DFT results

RPBE predicts that the Ru monomer on Co(0001) with a quarter of the first-layer atoms replaced by Pb (remark: the adatom is metastable, as it's lower once it enters or rearranges the surface; the added element's arrangement is assumed) has a shortest interatomic distance to Co at the equilibrium adsorption site (lowest in energy) of 2.42 Å, an adsorption height at the most stable site, measured from the clean surface's topmost atom of 0.63 Å, a Bader charge q in the most favorable site of -0.29 e and a magnitude of the adatom's Hirshfeld magnetic moment (spin only) at the lowest-energy site of 1.67 Bohr magnetons.